CuNiHf2 [Amm2], +1% biaxial strain in the (001) plane by SevenNet-0 (machine-learned potential) => energy difference ΔE with respect to the unstrained lattice 0.842 meV atom⁻¹, average in-plane normal stress (+ tensile, − compressive) 0.827 GPa
In5P3As2 [I-4m2], +0.5% uniaxial strain along [100] by GFN1-xTB (tight binding) => energy difference ΔE with respect to the unstrained lattice 0.124 meV atom⁻¹, uniaxial normal stress (compression negative) 0.291 GPa